DFT results

formula  symmetry  system  method  density of electronic states g(E) within roughly 0.2 eV on either side of the Fermi level [states/eV per atom]
Rh3Cu7  C2/m  (110) surface, 3.5 Å film  r2SCAN+D3(BJ)-ATM  1.166